First-principles data

Calculations on Ni6SnFe [P4/mmm] with r2SCAN yield a reflectance at 589 nm of 69.69 %, a refractive index at 589 nm of 2.377, an extinction coefficient at 589 nm of 4.468, a refractive index at 193 nm of 1.453 and an extinction coefficient at 193 nm of 2.025.

With HSE06, we obtain for GaScAl2N4 [I-4m2] a lattice constant a of 4.259 Å, a lattice constant c of 8.285 Å, a density of 4.965 g/cm³ and a mean distance to the nearest neighbour of 2.020 Å.

With LDA, we obtain for manganese disulphide (MnS2) [P63mc] (magnetic configuration: parallel) a net moment of 0.75 μB per atom.

Calculations on SiGe7 [P-4m2] (+1.5% uniaxial strain parallel to [001]) with M06 yield a theoretical band gap of 1.17 eV.